Pt(MeCp)Me3 adsorbed on Si0.5Ge0.5(100)-(2×1), with one Cl on each dimer atom, non-dissociative adsorption, θ = 0.82 nm⁻²
functional: r2SCAN+rVV10
remark: not checked against measurements; one random arrangement of the alloy
adsorption energy (negative if bound): -0.52 eV

gas-phase dissociative ionization e⁻ + HfCpF2 → HfF2 + Cp⁺ + 2 e⁻
functional: CCSD(T)//ωB97X-D3(BJ)
remark: not checked against measurements; the spin-orbit correction may lower a closed shell slightly too much
thermochemical threshold energy at 0 K: 12.58 eV

V_O in a stack of (001) m-HfO2 between (001) TaN electrodes, interface #2, 4.6 Å from the electrode's outermost atomic layer, in the monoclinic phase of HfO2, CN = 3 (Hf), 7.5×10¹³/cm²
functional: LAK
remark: one site in one model; unstable Bader basins
number of Bader electrons that the electrode gains from the defect: 0.00

reaction Ni(iPr-dad)* → Ni* + iPr-dad* on Al/Ni-terminated NiAl(110), iPr-dad: 1,4-diisopropyl-1,4-diazabutadiene
functional: harmonic transition-state theory on r2SCAN+rVV10//rev-vdW-DF2
remark: the same calculation in rev-vdW-DF2 missed its lab check on barriers; only an estimate, as no saddle converged
log10 of the forward rate constant in s⁻¹ (200 °C): 7.9
log10 of the forward rate constant in s⁻¹ (300 °C): 8.5
log10 of the forward rate constant in s⁻¹ (400 °C): 8.9
log10 of the backward rate constant in s⁻¹ (300 °C, per site at unit coverages): 11.6